{"compound": "KLiPtSe₃", "space_group": "C2/m", "method": "HSE", "computed bandgap [eV]": 1.14}
{"compound": "Na5AuO3", "space_group": "Cccm", "method": "r²SCAN", "mass density [g/cc]": 4.64, "energy relative to competing phases [meV atom⁻¹]": 11, "cohesive energy of the solid [eV atom⁻¹]": 3.17}
{"compound": "MnFe2S4", "space_group": "I-4", "method": "GGA-PBE", "E_form [eV atom⁻¹]": -0.39}
{"compound": "CaMn2Bi2", "space_group": "P-3m1", "method": "r²SCAN", "shear modulus G [GPa]": 23.3, "E-modulus [GPa]": 59}